Computed values

[PET-OMAD-S (machine-learned potential)] Y₅Ir₄In(1 1 0) surface in P4/mmm, thickness t = 7.1 Å: specific surface energy = 1.29 J m⁻²
[DFT-PBEsol] Ir₃Rh(0001) surface in P6₃/mmc, thickness t = 6.6 Å: specific surface energy = 2.67 J m⁻²
[r2SCAN+D4] Sr₂CdO₃(10-10) surface in P-3m1, thickness t = 12.3 Å: specific surface energy = 1.49 J m⁻²
[rMS-RPBEl] Mg₂RuIn(0001) surface in P6₃/mmc, thickness t = 4.2 Å: specific surface energy = 0.99 J m⁻²
[PET-OMAD-S (machine-learned potential)] CaYAuGe in F-43m, (110) surface, 7.5 Å film: specific surface energy = 0.81 J m⁻²
[DFT-PBEsol] La₂Ni₂Au(1 0 0) surface in Cmmm, thickness t = 7.8 Å: specific surface energy = 1.29 J m⁻²
[DFT-PBEsol] ErMn₂Ge₂(1 0 0) surface in I4/mmm, thickness t = 7.8 Å: specific surface energy = 1.81 J m⁻²
[r2SCAN+D4] Cs₂ThI₆(0001) surface in P-3m1, thickness t = 13.7 Å: specific surface energy = 0.08 J m⁻²